DFT results

r²SCAN+rVV10 run on silver aluminium selenide (AgAlSe₂) [P-4m2, no. 115] finished: Pugh's ratio B/G = 3.76, longitudinal wave velocity = 4.11 km s⁻¹, shear sound velocity = 1.82 km s⁻¹, mean sound velocity v_m = 2.06 km s⁻¹, θ_D = 212 K, theoretical minimum κ_L = 0.52 W/m-K